I2SeY2 (R-3m, #166) by rev-vdW-DF2 => mass per unit volume 5.45 g/cc, energy above the convex hull of competing phases -52 meV atom⁻¹, density of states at the Fermi energy 0.35 per eV per atom
As2SeTe2 (R-3m, #166) by r2SCAN+rVV10 => mass per unit volume 6.01 g/cc, energy above the convex hull of competing phases -1 meV atom⁻¹, crystal binding energy relative to isolated atoms 2.80 eV/atom
Cu3O6V (Cmc2_1, #36) by r2SCAN+U => theoretical min. direct gap 1.32 eV
FeGeO6Sb (P4_2nm, #102) by r2SCAN+U (remark: without LO-TO splitting) => highest optical phonon frequency at Γ 797 cm⁻¹
NbTa2Te6 (C2/m, #12), spin-unpolarized by r2SCAN+rVV10 => mass per unit volume 8.38 g/cc, crystal binding energy relative to isolated atoms 4.75 eV/atom, density of states at the Fermi energy 0.274 per eV per atom
BaBiRh (C2/m, #12) by PBEsol => shear modulus G 18 GPa, tensile modulus 48 GPa
BaPd3Sb2 (C2/m) by r2SCAN+rVV10, from the optical spectrum => intraband plasma frequency 3.10 eV
Cu2S3SeSiZn (P1, #1) by r2SCAN+rVV10 => mass per unit volume 4.45 g/cc, energy above the convex hull of competing phases 4 meV atom⁻¹, crystal binding energy relative to isolated atoms 3.96 eV/atom
FeMn2O5 (P2_1/m, #11) by r2SCAN+U => net magnetic moment μ 0.00 μB per atom
SrCaMnO4 (I4mm), (001) surface by r2SCAN+U => surface energy γ 0.77 J m⁻²
H6Na2O6Zr (R3, #146) by r2SCAN+rVV10 (remark: without LO-TO splitting) => highest optical phonon frequency at Γ 3721 cm⁻¹
BiLa4Pt2 (I-42d, #122) by r2SCAN+rVV10 => E_form -1.02 eV/atom
Sc3Pt2In3 (P-62m), (30-31) surface by r²SCAN => surface energy γ 1.38 J m⁻²
AgAsO2 (Pna2_1, #33) by r²SCAN => volume per atom 15.1 Å³/atom
Rh2ScSn2 (Pmmn, #59) by r²SCAN => shear modulus G 57 GPa, tensile modulus 150 GPa
Ge2La3O14SbZn3 (P3, #143) by DD-RSH-CAM with spin-orbit coupling => theoretical E_g 6.39 eV